Computed values

| Formula | Space group | Case | Functional | Remark | low-frequency dielectric constant | measured |
|---|---|---|---|---|---|---|
| CaGeO3 perovskite | Pnma | -1.5% biaxial strain in the (100) plane | DFT (PBEsol) | - | 17 | CaGeO3 (perovskite, Pnma): static permittivity 25 (approximate, decompressed high-pressure phase, infrared reflectivity) |
| CaHSCl | P63mc | on the lattice of SrHSCl | DFT (PBEsol) | - | 7 | - |
| CdSiPAs | I212121 | - | DFT (PBEsol) | doubtful | 15 | - |
| CsK2AsO4 | I-42m | at 5 GPa | r2SCAN meta-GGA | - | 8 | - |
| Cs3F2Cl | P-3m1 | - | DFT (PBEsol) | - | 8 | - |
| KCaI2Br | P1 | +3% biaxial strain in the (001) plane, other dimensions held | DFT (PBEsol) | - | 7 | - |
| RbLuO2 | P63/mmc | - | DFT (PBEsol) | - | 15 | - |
| RbSrIrH6 | F-43m | on the lattice of CsSrIrH6 | DFT (PBEsol) | - | 12 | - |
| Cs4AuCuAs2 | C2/m | +1.5% uniaxial strain along [100], other dimensions held | r2SCAN meta-GGA | doubtful | 12 | - |
| Ac4N2Se2O | Cm | - | r2SCAN meta-GGA | - | 15 | - |
| Na4LiInO4 | C2 | - | DFT (PBEsol) | doubtful | 9 | - |
| SbAlO3 | R3m | - | DFT (PBEsol) | - | 19 | - |